Calculated properties

* one Ne atom on free-standing monolayer 1H-MoS2 with two neighbouring S vacancies in the upper face: transition-state theory on RPBE-D3(0) on r²SCAN+rVV10 geometries (remark: not checked against measurements; bonds of the sheet break open; new bonds form within the sheet; rough, by a factor of ten or more; no tunnelling) per-pore rate of crossing the membrane barrier as log₁₀(r/s⁻¹), from the free gas at 25 °C and 1 bar -121.0, per-pore rate of crossing the membrane barrier as log₁₀(r/s⁻¹), from the free gas at 400 °C and 1 bar -50.1
* one N atom on free-standing monolayer 1H-MoS$_{2}$ with two S vacancies, one in each face and as close as they can be: transition-state theory on rev-vdW-DF2 on r²SCAN+rVV10 geometries (remark: not checked against measurements; bonds of the sheet break open; only between two bound sites, not for getting free; leaving the opening costs more; rough, by a factor of ten or more; no tunnelling) base-10 logarithm of the through-sheet barrier-crossing rate in s⁻¹ (from the landing position, 25 °C) 8.1, base-10 logarithm of the through-sheet barrier-crossing rate in s⁻¹ (from the landing position, 400 °C) 10.9
* one Se atom on free-standing monolayer h-BN with a four-atom hole (one N and its three neighbours) whose 6 rim atoms each carry one H: transition-state theory on HSE06-D3(BJ) on r²SCAN+rVV10 geometries (remark: not checked against measurements; the atom probably desorbs more easily than it passes; rough, by a factor of ten or more; no tunnelling) base-10 logarithm of the through-sheet barrier-crossing rate in s⁻¹ (from the landing position, 25 °C) -16.5, base-10 logarithm of the through-sheet barrier-crossing rate in s⁻¹ (from the landing position, 400 °C) -0.6
* one Ar atom on free-standing monolayer 1H-MoS2 with a vacancy of one Mo and three of its S neighbours (cut from the upper face): transition-state theory on rev-vdW-DF2 on r²SCAN+rVV10 geometries (remark: not checked against measurements; the defect has reconstructed, with an atom moved to another site; rough, by a factor of ten or more; no tunnelling) per-pore rate of crossing the membrane barrier as log₁₀(r/s⁻¹), from the free gas at 25 °C and 1 bar -63.0, per-pore rate of crossing the membrane barrier as log₁₀(r/s⁻¹), from the free gas at 400 °C and 1 bar -24.4
* one F atom on free-standing graphene with a divacancy whose 4 rim atoms each carry one H: transition-state theory on HSE06-D3(BJ) on r²SCAN+rVV10 geometries (remark: not checked against measurements; the highest hop lies on one face, not in the crossing; rough, by a factor of ten or more; no tunnelling) base-10 logarithm of the through-sheet barrier-crossing rate in s⁻¹ (from the landing position, 25 °C) -23.5, base-10 logarithm of the through-sheet barrier-crossing rate in s⁻¹ (from the landing position, 400 °C) -3.0
* one Br atom on free-standing graphene with a divacancy whose 4 rim atoms are replaced by N and O in turn: transition-state theory on r²SCAN+rVV10 (remark: not checked against measurements; bonds of the sheet break open; the atom probably desorbs more easily than it passes; rough, by a factor of ten or more; no tunnelling) base-10 logarithm of the through-sheet barrier-crossing rate in s⁻¹ (from the landing position, 25 °C) -42.5, log₁₀ of the TST pre-exponential factor in s⁻¹ for through-sheet crossing from the landing site, 25 °C 11.2, base-10 logarithm of the through-sheet barrier-crossing rate in s⁻¹ (from the landing position, 400 °C) -12.5, log₁₀ of the TST pre-exponential factor in s⁻¹ for through-sheet crossing from the landing site, 400 °C 11.3
* one H$_{2}$O molecule on a free-standing h-BN sheet one atomic layer thick with a hole made by removing one N atom and its three nearest neighbours, its 6 edge atoms each bearing a single H: transition-state theory on r²SCAN+rVV10 (remark: not checked against measurements; rough, by a factor of ten or more; no tunnelling) per-pore rate of crossing the membrane barrier as log₁₀(r/s⁻¹), from the free gas at 25 °C and 1 bar -4.2, log10 of the pre-exponential factor in s⁻¹ for permeation per pore from the gas at 1 bar and 25 °C 3.0, per-pore rate of crossing the membrane barrier as log₁₀(r/s⁻¹), from the free gas at 400 °C and 1 bar 0.7, log10 of the pre-exponential factor in s⁻¹ for permeation per pore from the gas at 1 bar and 400 °C 3.9
* one Cl atom on free-standing graphene with a 21.8° tilt boundary of pentagons and heptagons: transition-state theory on RPBE-D3(0) on r²SCAN+rVV10 geometries (remark: not checked against measurements; bonds of the sheet break open; a lower site may be missing; the atom probably desorbs more easily than it passes; rough, by a factor of ten or more; no tunnelling) base-10 logarithm of the through-sheet barrier-crossing rate in s⁻¹ (from the landing position, 25 °C) -128.8, base-10 logarithm of the through-sheet barrier-crossing rate in s⁻¹ (from the landing position, 400 °C) -50.7
* one H2 molecule on free-standing graphene with a divacancy whose 4 rim atoms each carry one H: transition-state theory on rev-vdW-DF2 on r²SCAN+rVV10 geometries (remark: not checked against measurements; rough, by a factor of ten or more; no tunnelling) per-pore rate of crossing the membrane barrier as log₁₀(r/s⁻¹), from the free gas at 25 °C and 1 bar -36.6, per-pore rate of crossing the membrane barrier as log₁₀(r/s⁻¹), from the free gas at 400 °C and 1 bar -12.3
* atomic fluorine (one atom) on freestanding 1L 1H-WS$_{2}$ with one vacancy in the top S sublayer: transition-state theory on rev-vdW-DF2 on r²SCAN+rVV10 geometries (remark: not checked against measurements; bonds of the sheet break open; the atom probably desorbs more easily than it passes; rough, by a factor of ten or more; no tunnelling) log10 of the hopping rate through the sheet in s⁻¹ from the landing site of a guest approaching from above, 25 °C -85.6, log10 of the hopping rate through the sheet in s⁻¹ from the landing site of a guest approaching from above, 400 °C -30.9